Within vdW-DF, BaNi<sub>2</sub>P<sub>2</sub> (I4/mmm) (remark: without LO-TO splitting) is found to have a highest zone-center phonon frequency of 312 cm-1.
AlRh<sub>2</sub>Si (P4/mmm) was studied in PBEsol (remark: without LO-TO splitting), where its highest zone-center phonon frequency equals 403 cm-1.